Simulation summary

Formula; System; Method; Quadrupole coupling eQVzz/h of ²⁷Al [MHz]; Net spin on the atom (in its Voronoi cell) [electrons]
2H-aluminum nitride; silver dopant on an aluminum site, charge -1, spin 1/2, about C3v symmetry, nucleus: Al with 4 N at 1.84 to 1.91 Å, 4.97 Å from the atom with the most spin, mean of 3 alike; PBEsol on HSE06 geometries; -3.27; 0.005